First-principles data

## rhombohedral In₄Al₂P₃Sb₂As (R3, #146)
PET-OMAD-S (machine-learned potential) results
formation energy: -0.17 eV per atom

## monoclinic intermetallic CaAgGa₄ (C2/m, #12)
r2SCAN results
formation energy: -0.26 eV per atom

## tetragonal intermetallic MgPt₂Al (I4/mmm, #139)
vdW-DF-cx results
remark: doubtful: it includes the strain energy of another functional's geometry
formation energy: -0.90 eV per atom

## tetragonal molybdic anhydride (MoO₃) (P4/nmm, #129)
PBEsol results
formation energy: -2.01 eV per atom
lab value: MoO3 (Pnma): formation enthalpy -744.6 kJ/mol (298 K)

## orthorhombic Ti₂MoGe₂Si₄ (C222, #21)
PET-OMat-S (machine-learned potential) results
formation energy: -0.44 eV per atom

## orthorhombic Ti₃Ir₂NiIn₂Al (Amm2, #38)
BLYP results
remark: doubtful: it includes the strain energy of another functional's geometry
formation energy: -0.55 eV per atom

## A15 Nb₃Au
LDA results
remark: doubtful: it includes the strain energy of another functional's geometry
formation energy: -0.12 eV per atom

## monoclinic LaCu₃P₂ (lanthanum copper phosphide) (C2/m, #12)
SOGGA results
remark: doubtful: it includes the strain energy of another functional's geometry
formation energy: -0.67 eV per atom

## monoclinic Zn₃Hg₄STe₆ (Cm, #8)
PET-MAD-S 1.6 (machine-learned potential) results
formation energy: -0.38 eV per atom

## tetragonal Mg₂OS (I4̄2d, #122)
PBEsol results
formation energy: -1.99 eV per atom

## tetragonal intermetallic ZrNb₄Mn₅ (P4/mmm, #123)
r2SCAN results
formation energy: 0.02 eV per atom

## monoclinic ZrSnSe₄ (zirconium tin selenide) (P2/c, #13), two-dimensional crystal, 1 layer thick
vdW-DF2 results
formation energy: -0.70 eV per atom